First-principles data

We ran r²SCAN+rVV10 on BaPdAgSb2 in I-4m2 and found that its Ba-site V$_{zz}$ is -0.72 ×10²¹ V/m², its EFG asymmetry parameter η at the Ba site is 0.00, its absolute value of the nuclear quadrupole coupling constant of barium is 4.13 MHz, its position of the highest-frequency peak in the barium NQR spectrum is 2.07 MHz, its Ag-site V$_{zz}$ is -0.94 ×10²¹ V/m² and its EFG asymmetry parameter η at the Ag site is 0.00.
We ran r²SCAN on Sc8FeCo2 in C2/m and found that its Fe-site V$_{zz}$ is 1.89 ×10²¹ V/m², its EFG asymmetry parameter η at the Fe site is 0.37, its Co-site V$_{zz}$ is -4.73 ×10²¹ V/m², its EFG asymmetry parameter η at the Co site is 0.99, its absolute value of the nuclear quadrupole coupling constant of cobalt is 48.0 MHz and its position of the highest-frequency peak in the cobalt NQR spectrum is 9.21 MHz.
When monoclinic Ba$_8$PtRh$_2$ in C2/m, monoclinic is calculated with r²SCAN+rVV10, the Rh-site V$_{zz}$ is 5.05 ×10²¹ V/m² and the EFG asymmetry parameter η at the Rh site is 0.42.
When orthorhombic CoCsO$_3$Yb in Cmcm, orthorhombic is calculated with r²SCAN+U, the Cs-site V$_{zz}$ is 10.2 ×10²¹ V/m², the EFG asymmetry parameter η at the Cs site is 0.07, the absolute value of the nuclear quadrupole coupling constant of cesium is 0.844 MHz, the position of the highest-frequency peak in the cesium NQR spectrum is 0.181 MHz, the Co-site V$_{zz}$ is 9.54 ×10²¹ V/m² and the EFG asymmetry parameter η at the Co site is 0.34.
We ran r²SCAN+U+rVV10 on triclinic CdFe$_2$I$_8$Tl in P1, triclinic and found that its Tl-site V$_{zz}$ is -8.11 ×10²¹ V/m², its EFG asymmetry parameter η at the Tl site is 0.24, its Cd-site V$_{zz}$ is -3.28 ×10²¹ V/m² and its EFG asymmetry parameter η at the Cd site is 0.58.
We ran r²SCAN on Mg4Zn in I4/m and found that its Mg-site V$_{zz}$ is 0.20 ×10²¹ V/m², its EFG asymmetry parameter η at the Mg site is 0.77, its absolute value of the nuclear quadrupole coupling constant of magnesium is 0.946 MHz, its position of the highest-frequency peak in the magnesium NQR spectrum is 0.260 MHz, its Zn-site V$_{zz}$ is 0.11 ×10²¹ V/m² and its EFG asymmetry parameter η at the Zn site is 0.00.
When C8H24As6BiN2RbS12 in R-3 is calculated with r²SCAN+rVV10, the Rb-site V$_{zz}$ is -8.03 ×10²¹ V/m², the EFG asymmetry parameter η at the Rb site is 0.00, the absolute value of the nuclear quadrupole coupling constant of rubidium is 25.9 MHz, the position of the highest-frequency peak in the rubidium NQR spectrum is 13.0 MHz, the Bi-site V$_{zz}$ is 2.97 ×10²¹ V/m² and the EFG asymmetry parameter η at the Bi site is 0.00.
We ran r²SCAN on tetragonal LaPd$_2$Si$_2$ in P4/nmm, tetragonal and found that its La-site V$_{zz}$ is 3.42 ×10²¹ V/m², its EFG asymmetry parameter η at the La site is 0.00, its absolute value of the nuclear quadrupole coupling constant of lanthanum is 17.0 MHz and its position of the highest-frequency peak in the lanthanum NQR spectrum is 3.65 MHz.
When monoclinic Ag$_2$Bi$_2$O$_6$Pd in C2/m, monoclinic is calculated with r²SCAN, the Ag-site V$_{zz}$ is -22.0 ×10²¹ V/m², the EFG asymmetry parameter η at the Ag site is 0.08, the Bi-site V$_{zz}$ is 34.3 ×10²¹ V/m², the EFG asymmetry parameter η at the Bi site is 0.57, the absolute value of the nuclear quadrupole coupling constant of bismuth is 350 MHz and the position of the highest-frequency peak in the bismuth NQR spectrum is 56.8 MHz.
When Hf6BSb2 in P-62m is calculated with r²SCAN, the B-site V$_{zz}$ is -0.98 ×10²¹ V/m², the EFG asymmetry parameter η at the B site is 0.00, the absolute value of the nuclear quadrupole coupling constant of boron is 0.962 MHz, the position of the highest-frequency peak in the boron NQR spectrum is 0.481 MHz, the Sb-site V$_{zz}$ is -1.56 ×10²¹ V/m² and the EFG asymmetry parameter η at the Sb site is 0.00.
We ran r²SCAN on LaNi2Al3 in Cmcm and found that its La-site V$_{zz}$ is -14.6 ×10²¹ V/m², its EFG asymmetry parameter η at the La site is 0.51, its absolute value of the nuclear quadrupole coupling constant of lanthanum is 72.8 MHz, its position of the highest-frequency peak in the lanthanum NQR spectrum is 15.2 MHz, its Ni-site V$_{zz}$ is -2.41 ×10²¹ V/m² and its EFG asymmetry parameter η at the Ni site is 0.32.
When orthorhombic B$_2$RuY in Pnma, orthorhombic is calculated with r²SCAN, the B-site V$_{zz}$ is 0.29 ×10²¹ V/m², the EFG asymmetry parameter η at the B site is 0.94, the absolute value of the nuclear quadrupole coupling constant of boron is 0.284 MHz and the position of the highest-frequency peak in the boron NQR spectrum is 0.161 MHz.
When hexagonal CHfInV in P6$_3$mc, hexagonal is calculated with r²SCAN, the C-site V$_{zz}$ is 0.04 ×10²¹ V/m².
We ran r²SCAN on hexagonal AgSnZr in P6$_3$mc, hexagonal and found that its Sn-site V$_{zz}$ is 4.54 ×10²¹ V/m² and its EFG asymmetry parameter η at the Sn site is 0.00.
We ran r²SCAN on orthorhombic CaCu$_2$In in Pmma, orthorhombic and found that its Ca-site V$_{zz}$ is 1.61 ×10²¹ V/m², its EFG asymmetry parameter η at the Ca site is 0.14, its absolute value of the nuclear quadrupole coupling constant of calcium is 1.59 MHz, its position of the highest-frequency peak in the calcium NQR spectrum is 0.339 MHz, its In-site V$_{zz}$ is 3.78 ×10²¹ V/m² and its EFG asymmetry parameter η at the In site is 0.34.
We ran r²SCAN on PtInTe in Pca21 and found that its In-site V$_{zz}$ is 15.5 ×10²¹ V/m², its EFG asymmetry parameter η at the In site is 0.75, its absolute value of the nuclear quadrupole coupling constant of indium is 289 MHz, its position of the highest-frequency peak in the indium NQR spectrum is 45.9 MHz, its Te-site V$_{zz}$ is -28.5 ×10²¹ V/m² and its EFG asymmetry parameter η at the Te site is 0.60.
When monoclinic Br$_4$Cl$_2$Tl$_2$Zr in C2/m, monoclinic is calculated with r²SCAN+rVV10, the Br-site V$_{zz}$ is 7.85 ×10²¹ V/m², the EFG asymmetry parameter η at the Br site is 0.64, the absolute value of the nuclear quadrupole coupling constant of bromine is 58.6 MHz, the position of the highest-frequency peak in the bromine NQR spectrum is 31.3 MHz, the Cl-site V$_{zz}$ is 3.21 ×10²¹ V/m² and the EFG asymmetry parameter η at the Cl site is 0.06.
We ran r²SCAN on tetragonal LuCmV$_2$O$_8$ in I-4m2, tetragonal and found that its Lu-site V$_{zz}$ is 6.28 ×10²¹ V/m², its EFG asymmetry parameter η at the Lu site is 0.00, its absolute value of the nuclear quadrupole coupling constant of lutetium is 530 MHz and its position of the highest-frequency peak in the lutetium NQR spectrum is 114 MHz.
We ran r²SCAN on tetragonal Ir$_5$Sc$_4$Zr in P4/mmm, tetragonal and found that its Zr-site V$_{zz}$ is -2.10 ×10²¹ V/m², its EFG asymmetry parameter η at the Zr site is 0.00, its absolute value of the nuclear quadrupole coupling constant of zirconium is 8.92 MHz and its position of the highest-frequency peak in the zirconium NQR spectrum is 2.68 MHz.
We ran r²SCAN on trigonal Cs$_3$O$_6$PaZn$_2$ in P-3m1, trigonal and found that its Zn-site V$_{zz}$ is 22.7 ×10²¹ V/m², its EFG asymmetry parameter η at the Zn site is 0.00, its absolute value of the nuclear quadrupole coupling constant of zinc is 66.8 MHz, its position of the highest-frequency peak in the zinc NQR spectrum is 20.1 MHz, its Pa-site V$_{zz}$ is -11.4 ×10²¹ V/m² and its EFG asymmetry parameter η at the Pa site is 0.00.
We ran r²SCAN on tetragonal Ca$_3$CdS$_4$ in P4/mmm, tetragonal and found that its Cd-site V$_{zz}$ is -2.56 ×10²¹ V/m² and its EFG asymmetry parameter η at the Cd site is 0.00.
When rhombohedral AuBaZn$_2$ in R3m, rhombohedral is calculated with r²SCAN, the Ba-site V$_{zz}$ is -14.4 ×10²¹ V/m², the EFG asymmetry parameter η at the Ba site is 0.00, the absolute value of the nuclear quadrupole coupling constant of barium is 82.1 MHz and the position of the highest-frequency peak in the barium NQR spectrum is 41.0 MHz.
When hexagonal CaCdGe in P-62m, hexagonal is calculated with r²SCAN, the Ca-site V$_{zz}$ is 1.57 ×10²¹ V/m², the EFG asymmetry parameter η at the Ca site is 0.60, the absolute value of the nuclear quadrupole coupling constant of calcium is 1.55 MHz, the position of the highest-frequency peak in the calcium NQR spectrum is 0.319 MHz, the Cd-site V$_{zz}$ is -4.62 ×10²¹ V/m² and the EFG asymmetry parameter η at the Cd site is 0.49.
When hexagonal GaNiPtY in P6$_3$mc, hexagonal is calculated with r²SCAN, the Y-site V$_{zz}$ is -6.18 ×10²¹ V/m², the EFG asymmetry parameter η at the Y site is 0.00, the Ni-site V$_{zz}$ is -1.20 ×10²¹ V/m², the EFG asymmetry parameter η at the Ni site is 0.00, the absolute value of the nuclear quadrupole coupling constant of nickel is 4.70 MHz and the position of the highest-frequency peak in the nickel NQR spectrum is 2.35 MHz.
We ran r²SCAN on monoclinic Br$_3$La$_5$O$_{10}$Te$_2$ in C2/m, monoclinic and found that its Te-site V$_{zz}$ is -48.0 ×10²¹ V/m² and its EFG asymmetry parameter η at the Te site is 0.15.
We ran r²SCAN on monoclinic BeCsF$_6$Hg in C2, monoclinic and found that its Cs-site V$_{zz}$ is 5.40 ×10²¹ V/m², its EFG asymmetry parameter η at the Cs site is 0.83, its absolute value of the nuclear quadrupole coupling constant of cesium is 0.448 MHz, its position of the highest-frequency peak in the cesium NQR spectrum is 0.089 MHz, its Be-site V$_{zz}$ is 0.146 ×10²¹ V/m² and its EFG asymmetry parameter η at the Be site is 0.73.
We ran r²SCAN on rhombohedral AgCu$_8$Se$_6$ in R-3, rhombohedral and found that its Ag-site V$_{zz}$ is -0.79 ×10²¹ V/m², its EFG asymmetry parameter η at the Ag site is 0.00, its Se-site V$_{zz}$ is 8.25 ×10²¹ V/m² and its EFG asymmetry parameter η at the Se site is 0.60.
We ran r²SCAN on triclinic O$_5$PoRb$_4$ in P-1, triclinic and found that its Po-site V$_{zz}$ is -19.8 ×10²¹ V/m² and its EFG asymmetry parameter η at the Po site is 0.81.
We ran r²SCAN on orthorhombic Ba$_3$In$_3$Zn$_2$ in Cmcm, orthorhombic and found that its Zn-site V$_{zz}$ is -3.73 ×10²¹ V/m², its EFG asymmetry parameter η at the Zn site is 0.58, its absolute value of the nuclear quadrupole coupling constant of zinc is 11.0 MHz and its position of the highest-frequency peak in the zinc NQR spectrum is 3.12 MHz.
We ran r²SCAN+rVV10 on orthorhombic Au$_2$PdTe$_4$ in Imma, orthorhombic and found that its Pd-site V$_{zz}$ is -2.59 ×10²¹ V/m², its EFG asymmetry parameter η at the Pd site is 0.29, its absolute value of the nuclear quadrupole coupling constant of palladium is 41.3 MHz and its position of the highest-frequency peak in the palladium NQR spectrum is 12.2 MHz.
When triclinic C$_{10}$H$_5$F$_3$N$_4$S in P-1, triclinic is calculated with r²SCAN+rVV10, the S-site V$_{zz}$ is 19.5 ×10²¹ V/m², the EFG asymmetry parameter η at the S site is 1, the absolute value of the nuclear quadrupole coupling constant of sulfur is 32.7 MHz and the position of the highest-frequency peak in the sulfur NQR spectrum is 18.9 MHz.
When monoclinic As$_4$Ca$_2$HfTa in P2/m, monoclinic is calculated with r²SCAN, the Hf-site V$_{zz}$ is -8.71 ×10²¹ V/m², the EFG asymmetry parameter η at the Hf site is 0.53, the absolute value of the nuclear quadrupole coupling constant of hafnium is 710 MHz, the position of the highest-frequency peak in the hafnium NQR spectrum is 148 MHz, the Ta-site V$_{zz}$ is -9.94 ×10²¹ V/m² and the EFG asymmetry parameter η at the Ta site is 0.63.